[DFT (PBEsol)] hexagonal TiSi₂ (P6₄22): DOS near EF (about ±0.2 eV) = 0.398 states/eV per atom
[HSE06 hybrid DFT] Co3Si2 (R-3m): DOS near EF (about ±0.2 eV) = 0.144 states/eV per atom, spin polarisation near the Fermi level = 68.94 %, max. atomic spin moment ms = 1.589 μ_B
[DFT (PBEsol)] monoclinic W₂Ta₂C₃ (C2/m): DOS near EF (about ±0.2 eV) = 0.335 states/eV per atom, shear modulus (VRH average) = 172.6 GPa, Hill-averaged Young's modulus = 437.9 GPa, VRH Poisson's ratio = 0.268, longitudinal wave velocity of the polycrystalline aggregate = 5.898 km/s, transverse sound velocity vt of the polycrystalline aggregate = 3.319 km/s
[DFT (PBEsol)] rhombohedral Sc₂SbS (R3̄m): DOS near EF (about ±0.2 eV) = 0.477 states/eV per atom, mean Fermi speed = 4.701 10⁵ m/s, shear modulus (VRH average) = 50.54 GPa, Hill-averaged Young's modulus = 127.2 GPa, second-order elastic constant C11 = 142.6 GPa, second-order elastic constant C12 = 43.94 GPa
[GAM] tetragonal Zr₂FeRh (P4/mmm): DOS near EF (about ±0.2 eV) = 0.924 states/eV per atom, mean Fermi speed = 3.055 10⁵ m/s, spin polarisation near the Fermi level = 2.39 %, max. atomic spin moment ms = 2.191 μ_B
[DFT (PBEsol)] CoGe2 (P-62m): DOS near EF (about ±0.2 eV) = 0.777 states/eV per atom, max. atomic spin moment ms = 0.466 μ_B
[PBEsol+SOC] Ca2PtAuP2 (P-6m2), +4.5% biaxial strain in the (001) plane, other dimensions held: DOS near EF (about ±0.2 eV) = 0.322 states/eV per atom
[TPSS] MnPd7 (Fm-3m), on the lattice of MnFe7: DOS near EF (about ±0.2 eV) = 1.124 states/eV per atom, spin polarisation near the Fermi level = -4.35 %, max. atomic spin moment ms = 3.791 μ_B
[r2SCAN meta-GGA] cubic ordered Ba₀.₅Sr₀.₅FeO₃ (Fm3̄m): DOS near EF (about ±0.2 eV) = 0.140 states/eV per atom, spin polarisation near the Fermi level = 41.97 %, max. atomic spin moment ms = 3.430 μ_B
[mBEEF] RhNiZn2 (Fm-3m): DOS near EF (about ±0.2 eV) = 0.367 states/eV per atom, mean Fermi speed = 5.434 10⁵ m/s
[DFT-LDA] tetragonal CaAl₂Cu₄ (I4/mmm): DOS near EF (about ±0.2 eV) = 0.329 states/eV per atom
[HSE06 hybrid DFT] tetragonal MnCo₂Ga₃ (P4/mmm), -3.6% (110) biaxial strain (remark: doubtful: the cell isn't fully relaxed): DOS near EF (about ±0.2 eV) = 0.379 states/eV per atom, spin polarisation near the Fermi level = -32.55 %, max. atomic spin moment ms = 3.754 μ_B, strain energy = 70.80 meV per atom, average in-plane normal stress (+ tensile, − compressive) = -12.57 GPa
[MS0] WGeSi (Cmmm): DOS near EF (about ±0.2 eV) = 0.157 states/eV per atom
[TM] rhombohedral AgPt₂Zn₂Ga₂ (R3̄m): DOS near EF (about ±0.2 eV) = 0.279 states/eV per atom
[DFT-LDA] orthorhombic HfMoB₂ (Amm2): DOS near EF (about ±0.2 eV) = 0.161 states/eV per atom, mean Fermi speed = 4.208 10⁵ m/s
[r2SCAN meta-GGA] orthorhombic YCuC₂ (Amm2): DOS near EF (about ±0.2 eV) = 0.206 states/eV per atom, mean Fermi speed = 5.542 10⁵ m/s, Drude plasma energy ħω_p averaged over directions = 3.898 eV, directionally averaged resistivity–mean free path product = 20.21 10⁻¹⁶ Ω m²